Calculated properties

With GGA-PBE, we obtain for O4 Sb1 Sc1 in Cmmm ([001]–[010] shear strain: +5.4%) (remark: doubtful: the differences between the cells may be largely numerical noise or rounding) a CBM effective mass of 0.33 m_e.

With GGA-PBE, we obtain for Lu1 Na1 S1 Se1 in I4_1md (+0.5% strain applied along the [110] axis) a lowest q = 0 optical phonon frequency ν_opt (minus sign if imaginary) of 52.00 1/cm, a mean high-frequency relative permittivity of 6.083 and a mean long-wavelength refractive index of 2.466.

Calculations on In1 S1 Sb1 Te2 in R3m with PBE+D3(BJ) yield a V/N of 27.9 A^3/atom.

Calculations on La2 Lu1 O6 Y1 in Pm (-3% strain applied along the [100] axis) with GGA-PBE yield a length of lattice vector a of 5.759 Å, a cell parameter along the b axis of 3.788 Å, a unit cell dimension c of 6.729 Å, a density of 7.215 g/cm3, a mean nearest-neighbor separation of 2.267 Å and a smallest first-neighbour distance of lutetium of 2.187 Å.